## rutile TiO2, (110) film clamped to the lattice of IrO2, space group Cmm2, the ideal rutile cell's axes a ≤ b, single domain at 0 K and fixed strain
DFT-LDA results
remark: the same calculation in r2SCAN+rVV10 missed its lab check; the cell is polar, so this may be a frozen ferroelectric's response; undoped rutile TiO2 comes out much too soft
lowest principal static permittivity: 48.5
middle principal static permittivity: 73.9
highest principal static permittivity: 85.9

## rutile-type TiO2 with 1 In and 1 Ta substituted on the Ti sublattice per 8-formula-unit cell, most stable configuration found, fully relaxed cell, P1 symmetry, parent rutile axes a ≤ b, monodomain response at 0 K and fixed strain
r2SCAN+rVV10 with PBEsol's Born charges and ε∞ results
remark: this method missed its lab check; a very soft mode makes the permittivity uncertain along one axis; functionals give different space groups; the cell is polar, so this may be a frozen ferroelectric's response; undoped rutile TiO2 comes out much too soft
lowest principal static permittivity: 114
middle principal static permittivity: 132
highest principal static permittivity: 1060

## rutile TiO2 with 1 Y for Ti and 1 Sb for Ti in 8 formula units, lowest arrangement found, stress-free, space group C2/m, the ideal rutile cell's axes a ≤ b, single domain at 0 K and fixed strain
r2SCAN+rVV10 with PBEsol's Born charges and ε∞ results
remark: this method missed its lab check; functionals disagree on whether it's polar; undoped rutile TiO2 comes out much too soft
lowest principal static permittivity: 25.1
middle principal static permittivity: 141
highest principal static permittivity: 147

## (Y, H) co-doped anatase TiO2 (2 Y_Ti + 2 H_i in 8 f.u.), most stable of the configurations tested, unstressed P1 structure, axes as in ideal anatase with a ≤ b, single-domain constant-strain values at 0 K
GGA-PBEsol results
remark: the same calculation in r2SCAN+rVV10 missed its lab check; the anatase cell is partly reconstructed
lowest principal static permittivity: 31.6
middle principal static permittivity: 45.3
highest principal static permittivity: 53.7

## Ruddlesden-Popper Sr2TiO4 with 2 La for Sr and 2 Sc for Ti in 4 formula units, lowest arrangement found, stress-free, space group Pc, the ideal Ruddlesden-Popper cell's axes a ≤ b, single domain at 0 K and fixed strain
GGA-PBEsol results
remark: the same calculation in r2SCAN+rVV10 missed its lab check
lowest principal static permittivity: 20.1
middle principal static permittivity: 27.8
highest principal static permittivity: 32.3

## perovskite-phase SrTiO3 with Ca occupying 4 of the Sr sites in 8 formula units, one quasi-random cell, (001) film at +3% biaxial strain, space group Pm, pseudocubic axes a ≤ b, single domain at 0 K and fixed strain
GGA-PBEsol results
remark: the same calculation in r2SCAN+rVV10 missed its lab check; the perovskite cell's tilts and polarity may come from its cation order; for one orientation of the dopants; the cell is polar, so this may be a frozen ferroelectric's response; omits the quantum motion that keeps real SrTiO3 non-polar
lowest principal static permittivity: 24.8
middle principal static permittivity: 47.1
highest principal static permittivity: 52.0

## rutile-phase TiO2, monodomain epitaxial (111) film, misfit strain -2%, C2/m symmetry, a ≤ b in the ideal rutile setting, at 0 K and constant strain
r2SCAN+rVV10 with PBEsol's Born charges and ε∞ results
remark: this method missed its lab check; functionals disagree on whether it's polar; undoped rutile TiO2 comes out much too soft
lowest principal static permittivity: 107
middle principal static permittivity: 175
highest principal static permittivity: 660

## (La, Li) co-doped anatase TiO2 (1 La_Ti + 1 Li_i in 8 f.u.), most stable of the configurations tested, unstressed P1 structure, axes as in ideal anatase with a ≤ b, single-domain constant-strain values at 0 K
GGA-PBEsol results
remark: the same calculation in r2SCAN+rVV10 missed its lab check; the cell is polar, so this may be a frozen ferroelectric's response
lowest principal static permittivity: 22.9
middle principal static permittivity: 33.5
highest principal static permittivity: 55.8

## perovskite SrTiO3 with 1 Ba for Sr in 4 formula units, (110) film at +2% biaxial strain, space group Pm, pseudocubic axes a ≤ b, single domain at 0 K and fixed strain
GGA-PBEsol results
remark: the same calculation in r2SCAN+rVV10 missed its lab check; for one orientation of the dopants; the cell is polar, so this may be a frozen ferroelectric's response; omits the quantum motion that keeps real SrTiO3 non-polar
lowest principal static permittivity: 41.2
middle principal static permittivity: 99.2
highest principal static permittivity: 123

## perovskite-phase SrTiO3 with Mg occupying 1 of the Sr sites in 4 formula units, stress-free, space group Pm, pseudocubic axes a ≤ b ≤ c, single domain at 0 K and fixed strain
DFT-LDA results
remark: the same calculation in r2SCAN+rVV10 missed its lab check; the cell is polar, so this may be a frozen ferroelectric's response; omits the quantum motion that keeps real SrTiO3 non-polar
lowest principal static permittivity: 27.1
middle principal static permittivity: 59.3
highest principal static permittivity: 95.1

## perovskite SrTiO3 with 1 La for Sr and 1 Al for Ti in 4 formula units, lowest arrangement found, (001) film at +2% biaxial strain, space group P1, pseudocubic axes a ≤ b, single domain at 0 K and fixed strain
DFT-LDA results
remark: the same calculation in r2SCAN+rVV10 missed its lab check; functionals disagree on how polar it is; for one orientation of the dopants; the cell is polar, so this may be a frozen ferroelectric's response; its symmetry isn't settled; omits the quantum motion that keeps real SrTiO3 non-polar
lowest principal static permittivity: 49.3
middle principal static permittivity: 154
highest principal static permittivity: 700

## TiO2 in the rutile structure with In on 2 of the Ti sites and 1 O site left vacant in 8 formula units, lowest-energy config. found, zero-stress cell, s.g. Imm2, ideal-rutile axes a ≤ b, monodomain, const. strain, 0 K
r2SCAN+rVV10 with PBEsol's Born charges and ε∞ results
remark: this method missed its lab check; undoped rutile TiO2 comes out much too soft
lowest principal static permittivity: 15.2
middle principal static permittivity: 32.8
highest principal static permittivity: 53.9

## perovskite SrTiO3, (001) film at -0.5% biaxial strain, space group I4/mcm, pseudocubic axes a ≤ b, single domain at 0 K and fixed strain
DFT-LDA results
remark: the same calculation in r2SCAN+rVV10 missed its lab check; a very soft mode makes the permittivity uncertain normal to the film; functionals disagree over twofold along one direction; functionals disagree on whether it's polar; omits the quantum motion that keeps real SrTiO3 non-polar
lowest principal static permittivity: 425
middle principal static permittivity: 425
highest principal static permittivity: 940

## anatase TiO2 with 2 Sc for Ti and 1 W for Ti in 16 formula units, lowest arrangement found, stress-free, space group P-4m2, the ideal anatase cell's axes a ≤ b, single domain at 0 K and fixed strain
DFT-LDA results
remark: the same calculation in r2SCAN+rVV10 missed its lab check; functionals give different space groups
lowest principal static permittivity: 23.0
middle principal static permittivity: 65.9
highest principal static permittivity: 65.9

## a (001) superlattice of rutile TiO2 and ZrO2, 3 and 1 cation planes in turn, stress-free, space group Imma, the ideal rutile cell's axes a ≤ b, single domain at 0 K and fixed strain
r2SCAN+rVV10 with PBEsol's Born charges and ε∞ results
remark: this method missed its lab check; undoped rutile TiO2 comes out much too soft
lowest principal static permittivity: 36.7
middle principal static permittivity: 95.7
highest principal static permittivity: 265

## perovskite-phase SrTiO3 with Ca occupying 4 of the Sr sites in 8 formula units, one quasi-random cell, (110) film clamped to the lattice of SrRuO3, space group Pm, pseudocubic axes a ≤ b, single domain at 0 K and fixed strain
DFT-LDA results
remark: the same calculation in r2SCAN+rVV10 missed its lab check; the perovskite cell's tilts and polarity may come from its cation order; a very soft mode makes the permittivity uncertain normal to the film; functionals give different space groups; for one orientation of the dopants; the cell is polar, so this may be a frozen ferroelectric's response; omits the quantum motion that keeps real SrTiO3 non-polar
lowest principal static permittivity: 45.0
middle principal static permittivity: 212
highest principal static permittivity: 436